First-principles data

HSE06 hybrid DFT gives a vacant phosphorus site in zinc-blende InP (charge +2, spin 1/2, about C3v symmetry, nucleus: P with 4 In at 2.51 to 2.59 Å, 5.05 Å from the atom with the most spin, mean of 3 alike) (remark: this charge is never the stable one; the isotropic part lacks core polarization) a ³¹P principal hyperfine coupling constant (smallest in magnitude) of -1.17 MHz, a median-magnitude eigenvalue of A(³¹P) of -2.08 MHz and a largest-magnitude eigenvalue of A(³¹P) of 14.2 MHz.